compound & space group & system & functional & remark & result \\
\hline
CaMg$_{2}$SeS$_{2}$ & Immm, #71 & - & r²SCAN & - & mean electronic relative permittivity 5.077; long-wavelength refractive index (mean over directions) 2.253 \\
TiCoGe & P$\bar{6}$2m, #189 & +3.6% biaxial strain in the (0001) plane & PBEsol+SOC & doubtful: the average over energy may be far from the value at the Fermi level itself, and can even change the other way & density of states within about 0.2 eV of the Fermi level 0.892 states/eV per atom \\
Ir$_{3}$PtAl$_{4}$ & P4/mmm, #123 & - & LAK & doubtful: it includes the strain energy of another functional's geometry & energy of formation -1.04 eV per atom \\
W2InGaO8 & Imm2 & at 1.5 GPa & PBEsol & - & lowest optical phonon at the zone centre (negative if imaginary) 84.61 cm⁻¹ \\
ordered HgS$_{0.4}$Se$_{0.6}$ & Imm2, #44 & - & PET-MAD-S 1.6 (machine-learned potential) & - & lowest optical phonon at the zone centre (negative if imaginary) 20.19 cm⁻¹ \\
RbTaF$_{6}$ (rubidium hexafluorotantalate) & Fm$\bar{3}$m, #225 & +3% uniaxial strain along [111] & r²SCAN & - & calculated smallest direct gap 7.278 eV \\
ScYN$_{2}$ & Cmmm, #65 & - & PBEsol & - & density 5.248 g/cm³; mean distance to the nearest neighbour 2.282 Å; lattice constant a 4.688 Å; lattice constant b 13.98 Å; lattice constant c 4.689 Å; mean distance from the Y site to its 6 nearest neighbours 2.360 Å \\
Ti$_{6}$Cd$_{2}$Cu & Fmmm, #69 & +0.75% uniaxial strain along [010] & LDA & - & density of states within about 0.2 eV of the Fermi level 0.844 states/eV per atom \\
BePb$_{2}$Zn$_{2}$Te$_{5}$ & R3m, #160 & - & r2SCAN+SOC & doubtful: it includes the strain energy of another functional's geometry & energy of formation -0.35 eV per atom \\
LiZnSH & R$\bar{3}$m, #166 & - & PET-MAD-S 1.6 (machine-learned potential) & without LO-TO splitting & top optical phonon 1688 cm⁻¹ \\
KCaBi & P4/nmm, #129 & - & PBEsol & doubtful & static permittivity 14.0 \\
Mg$_{2}$PbSiP$_{4}$ & I$\bar{4}$, #82 & - & rVV10 & - & volume 24.2 Å³ per atom \\
ZrSHCl & R3m, #160 & +1.2% uniaxial strain along [1-100] & rVV10 & - & lowest optical phonon at the zone centre (negative if imaginary) 172.4 cm⁻¹ \\
Ca$_{4}$NAsTe & Cmcm, #63 & - & PBEsol & - & lowest optical phonon at the zone centre (negative if imaginary) 48.32 cm⁻¹ \\
InGa$_{2}$Sb$_{3}$ & I$\bar{4}$m2, #119 & at 2 GPa & revTPSS & - & volume 29.6 Å³ per atom \\
IrPdCuGa & F$\bar{4}$3m, #216 & -1% biaxial strain in the (001) plane & rSCAN & - & volume 13.4 Å³ per atom \\
TaNb$_{2}$B$_{6}$ & R$\bar{3}$m, #166 & - & PBEsol & - & energy of formation -0.77 eV per atom \\
Cd$_{2}$BaP$_{2}$ & I4/mmm, #139 & - & PBEsol & - & volume 23.8 Å³ per atom \\
In$_{3}$Al$_{4}$P$_{4}$Bi$_{3}$ & R3m, #160 & - & HSE12 & - & volume 27.5 Å³ per atom \\
MgCu$_{2}$In$_{2}$S$_{5}$ & Cm, #8 & +4.5% biaxial strain in the (010) plane, other dimensions held & LDA & - & calculated band gap 0.00 eV \\
Cs2PdSe2 & Immm & - & HSE06 & - & density 5.371 g/cm³; mean distance to the nearest neighbour 2.974 Å; lattice constant a 3.858 Å; lattice constant b 7.907 Å; lattice constant c 10.75 Å; mean distance from the Se site to its 2 nearest neighbours 2.506 Å \\
Rb$_{2}$YScS$_{4}$ & P2/m, #10 & - & r²SCAN & - & lattice constant a 6.859 Å; lattice constant b 3.963 Å; lattice constant c 7.959 Å; density 3.470 g/cm³; mean distance to the nearest neighbour 2.823 Å; β of the conventional cell 106.7 ° \\
GdGa$_{3}$O$_{6}$ & R3, #146 & -2.4% uniaxial strain along [0001] & r²SCAN & without LO-TO splitting & top optical phonon 707 cm⁻¹ \\
BeInAlSeS3 & P1 & - & r²SCAN & - & energy of formation -1.03 eV per atom \\
Zr$_{3}$B$_{4}$ & Immm, #71 & - & r2SCAN+rVV10 & - & calculated band gap 0.00 eV \\
HfTaV$_{2}$C$_{4}$ & Cmmm, #65 & - & PBEsol & - & volume 10.3 Å³ per atom \\
PbCd$_{3}$Se$_{2}$Te$_{2}$ & Cm, #8 & - & PBEsol & - & mean distance from Cd to its 4 nearest neighbours 2.746 Å \\
tungstenite (tungsten disulfide) & P6$_{3}$/mmc, #194 & +1.2% shear strain between [0001] and [11-20] & rev-vdW-DF2 & - & energy relative to the unstrained cell 0.138 meV/atom; shear stress 0.204 GPa \\
YInOSe$_{2}$ & P4/nmm, #129 & - & PBEsol & - & mean electron mass 0.16 electron masses \\
ZnInAlSe2S2 & C2 & - & HSE06 & - & calculated band gap 2.73 eV \\
AlSb & F-43m & - & r²SCAN & - & highest zone-centre vibration of the computed cell 342.8 cm⁻¹ \\
SnS (tin monosulfide) & P3m1, #156 & +1.5% biaxial strain in the (0001) plane & r2SCAN+rVV10 & doubtful: two programs disagree under rev-vdW-DF2 & lattice constant c 4.453 Å \\